rev-vdW-DF2//r2SCAN+rVV10 run on clean Si(100)-p(2×2) with buckled dimers, reaction AsH3 → AsH2* + H*, cell footprint 1.18 nm² (remark: r2SCAN+rVV10 missed its lab check on barriers; a lower path may exist) finished: reaction barrier from the adsorbed state = 0.25 eV, TS energy relative to separated reactants = -0.60 eV
optB88-vdW//r2SCAN+rVV10 run on methylated a-SiO₂ representing SiOCH, with surface densities of 2.8 nm⁻² for Si-CH₃ and 1.4 nm⁻² for OH, reaction OH* + nPrCOOH → C4H7O2* + H2O (nPrCOOH = butanoic acid), cell footprint 1.45 nm² (remark: r2SCAN+rVV10 missed its lab check on barriers; one patch of a glass that a learned potential made; the slab may have a lower form) finished: reaction barrier from the adsorbed state = 0.87 eV, TS energy relative to separated reactants = -0.26 eV
rev-vdW-DF2//r2SCAN+rVV10 run on Ru (0001), bare, reaction C7H5O* + H2O → benzaldehyde + OH* at a full inhibitor layer of benzaldehyde (bound by benzaldehyde → C7H5O* + ½ H2; 2.5 per nm²), cell footprint 1.57 nm² (remark: r2SCAN+rVV10 missed its lab check on layers' densities and losses; includes a rearrangement of the surface) finished: reaction barrier from the adsorbed state = 1.23 eV
HSE06-D3(BJ)//r2SCAN+rVV10 run on non-crystalline Si₃N₄ with surface concentrations [NH₂] = 4.3 nm⁻² and [NH] = 4.3 nm⁻², etch step (*N)3Si(NH2) + HF(g) + H2O(g) → (*N)3SiF + H2O(g) + NH3(g) (HF replacing NH2, with H2O as the proton's relay), initial coordination shell of the reacting Si: 4 N at 1.72, 1.75, 1.77 and 1.77 Å, scissile bond 1.72 Å, supercell area 1.16 nm² (remark: r2SCAN+rVV10 missed its lab check on barriers; a barrierless path may exist; a higher saddle may lie on the way; its edge-sharing tetrahedra may be unusually reactive; one patch of a glass that a learned potential made; one site of one small amorphous model; the saddle covers only a later part of the step; the surface is metastable, as it has a lower form) finished: activation energy E_a with respect to the adsorbed reactant state = 1.07 eV, barrier height relative to the separated reactants = -0.53 eV, overall activation energy (maximum energy rise from any state to any later state, desorption included) = 1.07 eV
rev-vdW-DF2//r2SCAN+rVV10 run on Ge(100)-(2×1), with one H on each dimer atom, reaction GeH4 → GeH3* + H*, 1.28 nm² cell (remark: r2SCAN+rVV10 missed its lab check on barriers) finished: reaction barrier from the adsorbed state = 1.68 eV, TS energy relative to separated reactants = 1.49 eV
rev-vdW-DF2 on r2SCAN+rVV10 geometries run on amorphous SiN:H containing 20 at.% hydrogen (modeled as Si₄₄N₆₂H₂₆), reaction Si-N + H2O → Si-OH + H-N of one molecule with one Si-N bond, attack at the Si of one SiN4 unit, 1.8 Å bond taken as typical, leaving N shared by 3 Si at 113° and 140° to this bond (remark: barely checked against measurements; the glass is a bond-switching model; probably about 0.2 eV too low, to judge by coupled cluster on molecules; the attacked bond doesn't fully break) finished: activation energy relative to the molecule's lowest-energy state next to the bond = 2.20 eV
RPBE//r2SCAN+rVV10 run on clean silicon (001) surface with a 2×1 reconstruction, reaction C2H4(g) → C2H4* (addition to dangling bonds; one C atom bonds to each site) at neighbouring atoms of two dimers in one row (bare Ge and bare Ge), cell cross-section 2.36 nm² parallel to the surface (remark: r2SCAN+rVV10 missed its lab check on barriers; a state with two lone dangling bonds may have a lower, spin-polarized form) finished: energy barrier measured from the adsorbed state = 0.17 eV, transition state energy with respect to the isolated reactants = 0.11 eV, ΔE‡_rev = 0.53 eV
rev-vdW-DF2//r2SCAN+rVV10 run on non-crystalline HfOF₂, ligand transfer F* + Hhfac → hfac* + HF, which hands hfac to a top Hf atom (originally bonded to 6 F), simulation cell with a 1.39 nm² cross-section parallel to the surface (remark: r2SCAN+rVV10 missed its lab check on barriers; a higher saddle may lie on the way; one site of one small amorphous model; the barrier may be largely the molecule's release from another site) finished: energy barrier from the adsorbed state = 1.34 eV, TS energy relative to separated reactants = -0.08 eV, reverse barrier height referenced to the adsorbed products = 0.24 eV, overall energy barrier, desorption included (largest energy rise from any state to any later state) = 1.52 eV
r2SCAN+rVV10 run on α-AlF₃(011̄2) carrying one AlF₃ adspecies, ligand transfer F* + BBr3 → Br* + BFBr2, which hands Br to the added Al atom (originally bonded to 5 F), simulation cell with a 1.92 nm² cross-section parallel to the surface (remark: this method missed its lab check on barriers; the barrier may be largely the molecule's release from another site) finished: energy barrier from the adsorbed state = 0.88 eV, TS energy relative to separated reactants = 0.14 eV, reverse barrier height referenced to the adsorbed products = 1.24 eV, overall energy barrier, desorption included (largest energy rise from any state to any later state) = 0.88 eV
optB88-vdW//r2SCAN+rVV10 run on a-HfO₂ with an OH site density of 6.7 sites/nm², reaction O-H* + MoO2Cl2 → O-MoOCl2(OH)*, cell footprint 1.19 nm² (remark: r2SCAN+rVV10 missed its lab check on barriers; a higher saddle may lie on the way; one patch of a glass that a learned potential made) finished: reaction barrier from the adsorbed state = 0.41 eV, TS energy relative to separated reactants = -1.28 eV
r2SCAN+rVV10 run on amorphous Al2O3 with 7.2 F per nm², ligand transfer F* + SiHCl(CH3)2 → Cl* + SiHF(CH3)2, which hands Cl to a top Al atom (originally bonded to 2 O and 2 F), 1.11 nm² cell (remark: this method missed its lab check on barriers; one patch of a glass that a learned potential made; the barrier may be largely the molecule's release from another site; the surface is metastable, as it has a lower form) finished: energy barrier from the adsorbed state = 0.93 eV, TS energy relative to separated reactants = 0.05 eV, reverse barrier height referenced to the adsorbed products = 0.62 eV
ωB97M-V//r2SCAN+rVV10 run on clean AlN(10-10), reaction GaCl3(g) → GaCl2* + Cl* (dissociative adsorption; GaCl2 goes to the N atom and Cl to the Al atom) at two bonded surface atoms (bare Al and bare N), 1.23 nm² cell (remark: r2SCAN+rVV10 missed its lab check on barriers; a higher saddle may lie on the way; the saddle covers only a later part of the step; the saddle may be that of another motion) finished: energy barrier measured from the adsorbed state = 0.09 eV, transition state energy with respect to the isolated reactants = -3.91 eV, ΔE‡_rev = 0.26 eV
RPBE//r2SCAN+rVV10 run on GaN(0001), with three F for every four top Ga atoms, etch step *GaF + HF(g) → *GaF-F + H (on 1 N) (HF splitting its H-F bond), reactant-state bonds at one N centre: r(N–Ga) = 1.95/1.95/1.95/1.97 Å, cell area = 1.05 nm² (remark: not checked against measurements; a higher saddle may lie on the way; a lower path may exist; the polar slab has an unscreened field; the saddle covers only a later part of the step) finished: energy barrier from the adsorbed state = 1.40 eV, TS energy relative to separated reactants = 0.96 eV
RPBE//r2SCAN+rVV10 run on (101̄4)-oriented NiCl₂ surface, ligand transfer Cl* + HI → I* + HCl, which hands I to a top Ni atom (originally bonded to 5 Cl), simulation cell with a 1.44 nm² cross-section parallel to the surface (remark: r2SCAN+rVV10 missed its lab check on barriers; the saddle may be that of another motion) finished: energy barrier from the adsorbed state = 0.57 eV, TS energy relative to separated reactants = 0.60 eV, reverse barrier height referenced to the adsorbed products = 0.49 eV
r2SCAN+rVV10 run on clean TiN(100) surface, reaction Ru(tmm)(CO)3 → Ru(tmm)(CO)2* + CO* (Ru(tmm)(CO)3 = tricarbonyl(trimethylenemethane)ruthenium) at a full inhibitor layer of hexanethiol (bound by HexSH → C6H13S* + ½ H2; 5.6 per nm²), less one molecule per cell,, cell footprint 1.78 nm² (remark: not checked against measurements; a higher saddle may lie on the way; from a constrained structure, not a true saddle; its electronic state is in doubt) finished: reaction barrier from the adsorbed state = 2.29 eV
RPBE//r2SCAN+rVV10 run on Re(0001) with 3.8 F per nm² on its terrace, etch step *ReF2 + *F → ReF3(g) (the Re is an adatom, and takes F from the terrace), 1.05 nm² cell (remark: not checked against measurements) finished: kinetic barrier = 0.40 eV